Computed values

Compound & Case & Method & Remark & Result \\
\hline
glassy Hf$_{2}$Si$_{2}$O$_{5}$N$_{2}$ & reaction Hf-O + NH3 → Hf-NH2 + H-O of one molecule with one Hf-O bond, scissile bond of 1.96 Å chosen to give a low-energy product, attacked Hf center 6-fold coordinated by O, departing O 2-fold by Hf with a bond angle of 147° & PBE0-D3(BJ) on r2SCAN+rVV10 geometries & a learned potential made the glass & theoretical gap of the cell at Γ (before the molecule comes) 4.85 eV; theoretical gap of the cell at Γ (with the molecule beside it, before it reacts) 4.95 eV \\
3C-silicon carbide & C antisite on the Si site adjacent to interstitial H, 3C polytype, charge +1, C3v symmetry, local vibrational mode: the 4th highest of 4, mostly of atoms other than the defect's H and C, in a phonon gap & r2SCAN & its lab check passed, but had no case like this & harmonic wavenumber 663 cm-1; harmonic wavenumber (¹³C in place of ¹²C at the defect's C) 662 cm-1 \\